r2SCAN predicts that MgRhZn$_4$ (No. 51) has a principal EFG component V$_{zz}$ at the Mg site of -1.01 ×10²¹ V/m², a η of the EFG at Mg of 0.56, an absolute value of the nuclear quadrupole coupling constant of magnesium of 4.87 MHz, a highest zero-field quadrupole resonance frequency of the Mg nuclei of 1.38 MHz, a principal EFG component V$_{zz}$ at the Rh site of 2.18 ×10²¹ V/m² and a η of the EFG at Rh of 0.03.

r2SCAN predicts that LaMgPd$_2$Zn$_2$ (No. 164) has a principal EFG component V$_{zz}$ at the Zn site of 5.65 ×10²¹ V/m², a η of the EFG at Zn of 0.00, an absolute value of the nuclear quadrupole coupling constant of zinc of 16.7 MHz and a highest zero-field quadrupole resonance frequency of the Zn nuclei of 5.00 MHz.